band alignment in G0W0 (on r2SCAN's bands) gives the (10-116) surface of Zn4Se3S in R3m a G₀W₀ ionisation potential (IP) of 6.90 eV and a depth of the G0W0 conduction band minimum below the vacuum level at the most stable surface of 4.06 eV.
band alignment in G0W0 (on r2SCAN's bands) gives an ordered Ga₀.₇₅Al₀.₂₅N(001) slab in Pm a G₀W₀ ionisation potential (IP) of 7.19 eV, an electron affinity from one-shot GW of 3.07 eV, a height of the G0W0 conduction band minimum above the proton reduction level at pH 7 of 0.95 eV, a G0W0 driving force for oxygen evolution at pH 7 of 1.93 eV and a min(HER margin, OER margin) at pH = 7 (G0W0, lowest-energy facet) of 0.95 eV.
band alignment in G0W0 (on r2SCAN's bands) gives a HfGeTe₄(010) slab in Cmc2₁ a G₀W₀ ionisation potential (IP) of 5.13 eV and a depth of the G0W0 conduction band minimum below the vacuum level at the most stable surface of 4.45 eV.
band alignment in G0W0 (on r2SCAN's bands) gives a KHoTe₄(001) slab in P4/nbm (remark: 4f levels left out) a G₀W₀ ionisation potential (IP) of 2.21 eV and a depth of the G0W0 conduction band minimum below the vacuum level at the most stable surface of 1.26 eV.
band alignment in G0W0 (on r2SCAN's bands) predicts that an Au₃SnP₇(001) slab in P2₁/m has a G₀W₀ ionisation potential (IP) of 5.09 eV and a depth of the G0W0 conduction band minimum below the vacuum level at the most stable surface of 4.75 eV.
band alignment in G0W0 (on r2SCAN's bands) gives a NaAlTe₃(100) slab in P2₁/c (remark: about 0.5 eV more on a face of like energy) a G₀W₀ ionisation potential (IP) of 5.41 eV and a depth of the G0W0 conduction band minimum below the vacuum level at the most stable surface of 3.51 eV.
band alignment in G0W0 (on r2SCAN's bands) predicts that a Bi₂AsS₂(201̄) slab in C2/m has a G₀W₀ ionisation potential (IP) of 4.65 eV and a depth of the G0W0 conduction band minimum below the vacuum level at the most stable surface of 3.89 eV.
band alignment in G0W0 (on r2SCAN's bands) predicts that a BaPbSi₂O₆(010) slab in Cmcm (atoms: as cut) has a G₀W₀ ionisation potential (IP) of 4.72 eV and an electron affinity from one-shot GW of -1.63 eV.
band alignment in G0W0 (on r2SCAN's bands) predicts that a Sr₂TaO₃N(001) slab in Immm has a G₀W₀ ionisation potential (IP) of 3.55 eV and a depth of the G0W0 conduction band minimum below the vacuum level at the most stable surface of 1.39 eV.
band alignment in G0W0 (on r2SCAN's bands) gives the (011) surface of Rb2PtTe2 in Immm a G₀W₀ ionisation potential (IP) of 4.20 eV and a depth of the G0W0 conduction band minimum below the vacuum level at the most stable surface of 2.10 eV.
band alignment in G0W0 (on r2SCAN's bands) predicts that the (110) surface of Be2GeSiP4 in I-4 has a G₀W₀ ionisation potential (IP) of 6.37 eV and a depth of the G0W0 conduction band minimum below the vacuum level at the most stable surface of 4.58 eV.
G0W0@r2SCAN, with the vacuum from r2SCAN gives a ZrSnO₄(101̄) slab in P2/c a G₀W₀ ionisation potential (IP) of 8.04 eV and an electron affinity from one-shot GW of 2.33 eV.